{"compound": "CoTi4S8", "space_group": "C2/m", "method": "DFT-r2SCAN", "remark": "the magnetic order is undecided", "largest atomic magnetic moment [Bohr magnetons]": 1.83, "saturation magnetisation μ_0M_s [T]": 0.07, "magnitude of the spin polarisation P at the Fermi energy [%]": 30, "lowest energy among non-FM spin configurations, referenced to FM [meV per magnetic atom]": 7}
{"compound": "YHf3N4", "space_group": "Cmmm, orthorhombic", "method": "DFT-PBEsol", "formation energy from the elements [eV atom⁻¹]": -1.89}
{"compound": "CuGaCl4", "space_group": "P-42c, tetragonal", "method": "DFT-HSE06", "calculated band-gap energy [eV]": 3.79}
{"compound": "Ti2BC", "space_group": "Cmcm, orthorhombic", "system": "(111) surface plane", "method": "DFT-r2SCAN", "work function Φ [eV]": 4.19}
{"compound": "Sc4RuAl3", "space_group": "Im-3m", "system": "spin-orbit: if heavy", "method": "DFT-r2SCAN", "logarithmic average phonon frequency ω_log in r2SCAN, including any spin-orbit correction [meV]": 17.3, "r2SCAN London penetration depth λL in the clean limit, including any SOC correction [nm]": 98, "coherence length ξ of the defect-free superconductor from r2SCAN, with any correction for spin-orbit interaction [nm]": 14, "relative spread of the superconducting gap over the Fermi surface (r2SCAN, with any SOC correction) [%]": 52, "product λ⟨ω²⟩ of EPC constant and mean square phonon frequency in r2SCAN, with any SOC correction [meV²]": 427}
{"compound": "ZnBe3Se4", "space_group": "I-42m, tetragonal", "method": "DFT-r2SCAN", "volumetric mass density [g/cc]": 4.58, "energy relative to competing phases [meV atom⁻¹]": 14, "cohesive energy [eV atom⁻¹]": 3.78}
{"compound": "BiAl(BO3)2", "space_group": "C2, monoclinic", "method": "DFT-r2SCAN", "highest directional κL at 300 K (r2SCAN) [W/mK]": 3.89}
{"compound": "CrB-type YGe", "space_group": "Cmcm, orthorhombic", "method": "DFT-r2SCAN", "product λ⟨ω²⟩ of EPC constant and mean square phonon frequency in r2SCAN, with any SOC correction [meV²]": 102, "ωln [meV]": 16.2}
{"compound": "Nb2O5", "space_group": "C2", "lab value": "Nb2O5 (amorphous): thermal conductivity 1 W/(m K) (film, 298 K, before heating, picosecond thermoreflectance)", "method": "DFT-HSE06", "a-axis lattice thermal conductivity at 300 K (BTE, HSE06) [W/mK]": 3.38, "b-axis lattice thermal conductivity at 300 K (HSE06, phonon BTE) [W/mK]": 4.22, "κL along c at 300 K (HSE06, phonon BTE) [W/mK]": 1.81, "phonon mean-free-path at a normalised accumulated thermal conductivity of 0.5 at 300 K (Peierls–Boltzmann equation, HSE06) [nm]": 8.4, "directionally averaged lattice thermal conductivity κL of the isotopically pure crystal at 300 K from the HSE06 phonon BTE [W/mK]": 3.41, "relative weight of the four-phonon channel in the scattering of phonons that carry heat, from HSE06-based Boltzmann transport at 300 K [%]": 24.1}
{"compound": "HfTi2N3", "space_group": "Immm, orthorhombic", "method": "DFT-PBEsol", "incompressibility [GPa]": 286}
{"compound": "chalcopyrite magnesium germanium phosphide", "method": "r2SCAN's bands fitted to HSE06's (with spin-orbit coupling)", "band-gap energy of the bands employed, from HSE06 with spin-orbit coupling (SOC) [eV]": 2.11}
{"compound": "K2AlHF4", "space_group": "P4/mmm, tetragonal", "system": "(100) surface plane", "method": "DFT-r2SCAN", "ionisation energy [eV]": 4.49}
{"compound": "RuIr2Te6", "space_group": "C2/m", "method": "r2SCAN, from the elastic constants", "vL (polycrystal) [km s⁻¹]": 4.25, "vt (polycrystal) [km s⁻¹]": 2.47, "elastic Debye temperature [K]": 280}
{"compound": "Zr3Te2", "space_group": "I4/mmm, tetragonal", "method": "r2SCAN+D4", "volume per atom [Å3/atom]": 26.0}
{"compound": "Na5Tm4Si4O16F", "space_group": "I-4, tetragonal", "method": "r2SCAN+rVV10", "volumetric mass density [g/cc]": 5.67, "energy relative to competing phases [meV atom⁻¹]": 2}
{"compound": "scheelite zirconium germanate", "method": "r2SCAN, of the electrons alone, at long wavelengths", "birefringence Δn": 0.058, "refr. index": 2.128}
{"compound": "NaLiZn3O4", "space_group": "Cm, monoclinic", "method": "DFT-r2SCAN", "formation energy from the elements [eV atom⁻¹]": -1.67}
{"compound": "Al2GeS", "space_group": "I-42d, tetragonal", "method": "DFT-HSE06", "formation energy from the elements [eV atom⁻¹]": -0.48}
{"compound": "chalcopyrite BeSnAs2", "space_group": "I-42d, tetragonal", "method": "derived from AMSET without the carriers' screening of phonons (r2SCAN's bands fitted to HSE06's, with spin-orbit coupling), and from the phonons' Boltzmann equation (r2SCAN)", "peak p-type ZT at 900 K with the lattice thermal conductivity scaled from 300 K": 0.441}
{"compound": "SrMnS2", "space_group": "Pnma, orthorhombic", "method": "r2SCAN+rVV10", "volumetric mass density [g/cc]": 3.75, "energy relative to competing phases [meV atom⁻¹]": 13, "cohesive energy [eV atom⁻¹]": 4.66}
{"compound": "ordered CuGa0.5Al0.5O2", "space_group": "P-3m1, trigonal", "method": "DFT-r2SCAN", "formation energy from the elements [eV atom⁻¹]": -1.89}
{"compound": "Ti2In", "space_group": "I4/mmm, tetragonal", "method": "DFT-r2SCAN", "volumetric mass density [g/cc]": 6.28, "energy relative to competing phases [meV atom⁻¹]": -9, "cohesive energy [eV atom⁻¹]": 4.15, "density of states at the Fermi energy [per eV per atom]": 0.63}
{"compound": "defect zincblende Si3P4", "method": "DFT-r2SCAN", "volumetric mass density [g/cc]": 2.64, "energy relative to competing phases [meV atom⁻¹]": 32, "cohesive energy [eV atom⁻¹]": 4.08}
{"compound": "NbV2O7", "space_group": "Pa-3, cubic", "method": "DFT-r2SCAN", "formation energy from the elements [eV atom⁻¹]": -2.66}